Calculated properties

transition-state theory on rev-vdW-DF2//r2SCAN+rVV10 predicts that the reaction Al(iBu)3 → C12H26Al* + H* (by C-H scission; Al(iBu)3 = triisobutylaluminium) at a full inhibitor layer of aniline (bound by aniline → C6H6N* + ½ H2; 5.4 per nm²) on clean Cu(111) surface (1.48 nm² supercell, gas pressure 10 Pa) (remark: not checked against measurements; a surface atom is drawn up, over an unknown barrier; an unconfirmed saddle; other bonds change too; with estimated vibrations) has a decadic logarithm of the reverse reaction rate constant, k in s⁻¹, at 250 °C of 6.4.
r2SCAN+rVV10 gives the reaction O-H* + RuO4 → O-RuO3(OH)* at a full inhibitor layer of (dimethylamino)dimethyl(octyl)silane (bound by SiMe2(nOct)(NMe2) + H* → SiC10H23* + C2H7N; 2.8 per nm²), less one molecule per cell, on amorphous SiO2 with 4.1 OH per nm² (1.45 nm² cell) (remark: an unconfirmed saddle; one patch of a glass that a learned potential made; the reference layer relaxed to a lower form; the slab has a lower form) a shortest of 4 reacting H–O distances in the TS geometry of 1.07 Å, a d(H–O)_TS, longest of 4 reacting pairs of 1.35 Å and a TS bond length of the reacting Ru–O pair of 2.20 Å.
optB88-vdW//r2SCAN+rVV10 predicts that the reaction MoH2(PhEt)* + H2 → MoH2(H2)* + PhEt on Si(100)-(2×1), with one H on each dimer atom, carrying the product of Mo(PhEt)2 → Mo(PhEt)* + PhEt (with further changes of bonds) (lateral cell area: 1.18 nm²) (remark: not checked against measurements; the precursor's own reaction is doubtful) has an overall reaction energy, separated reactants to separated products (annealed surface) of 2.47 eV.
r2SCAN+rVV10 predicts that the reaction Rh(acac)3 → C15H20O6Rh* + H* (by C-H scission; Rh(acac)3 = tris(acetylacetonato)rhodium) on clean Ru(0001) surface (lateral cell area: 1.57 nm²) has a dTS(C–H) of the bond cleaved in the reaction of 1.42 Å, a lower bound on the imaginary frequency of the transition state of 766 1/cm and a ΔE_ZPE of the transition state with respect to the isolated reactants of -0.27 eV.
transition-state theory on rev-vdW-DF2//r2SCAN+rVV10 predicts that the reaction Hf(NMe2)4 → HfC8H24N4(H)* (in which the surface's O-H bond parts, with what it took from the surface in brackets; Hf(NMe2)4 = tetrakis(dimethylamido)hafnium) at a full inhibitor layer of 1,2-ethanedithiol (bound by ethanedithiol + OH* → C2H5S2* + H2O; 3.3 per nm²) on amorphous HfO2 with 6.7 OH/nm² (1.19 nm² supercell, gas pressure 10 Pa) (remark: not checked against measurements; one patch of a glass that a learned potential made; other bonds change too; the product can fall back, so it assumes a further step that takes 1 s; with estimated vibrations) has a log10(r_net / s⁻¹) per site at 150 °C, competing reactions neglected of -9.5, a log10(r_net / s⁻¹) per site at 250 °C, competing reactions neglected of -11.6 and a log10(r_net / s⁻¹) per site at 350 °C, competing reactions neglected of -13.1.
transition-state theory on HSE06-D3(BJ)//r2SCAN+rVV10 gives H2 adsorbed on amorphous Al2O3 (7.2 OH per nm²) after chemisorption of CoCp2 as O-Co(C5H5)* at O-H* sites with release of CpH (1.11 nm² supercell, gas pressure 10 Pa) (remark: not checked against measurements; includes a rearrangement of the surface; its electronic state is in doubt; one patch of a glass that a learned potential made; the precursor's own reaction is doubtful; the slab has a lower form) a log10 θeq of the intact molecule at 250 °C, neglecting reactions of -11.3.
r2SCAN+rVV10 predicts that an inhibitor layer of pinacolborane (bound by HBpin → HBpin*) on bare TiN(100) (1.78 nm² cell) (remark: this method missed its lab check on layers' densities and losses; its electronic state is in doubt) has a differential reaction energy per molecule between coverages of 0 and 0.6 nm⁻² of -1.75 eV.
transition-state theory on r2SCAN+rVV10 predicts that the reaction [C2H6N]* + AlMe3 → Me* + [C2H6N]AlMe2 (AlMe3 = trimethylaluminium) at a full inhibitor layer of bis(dimethylamino)dimethylsilane (bound by SiMe2(NMe2)2 → SiC4H12N* + C2H6N*; 1.3 per nm²) on clean W(110) surface (1.48 nm² supercell, gas pressure 10 Pa) (remark: not checked against measurements; from a constrained structure, not a true saddle; the top may be a constrained point on the way into the layer; with estimated vibrations) has an activation energy of the reaction from the adsorbed state, from the local Arrhenius slope at 250 °C of 0.33 eV, a log10 of the first-order pre-exponential factor for reaction of the adsorbed species in s⁻¹ at 250 °C of 9.7, a log10 of the surface reaction rate constant relative to the adsorbed state, k in s⁻¹, T = 250 °C of 6.6 and a log10 of the reaction probability per surface collision at 250 °C of -5.0.